Calculated properties

[PBEsol] La4OSe3 (No. 221): bulk modulus = 84 GPa